Within PBEsol, the (100) facet of monoclinic CoPdNi (space group C2/m, #12) (10.6 Å thin film) is found to have a magnetic moment per atom of 0.98 μB/atom.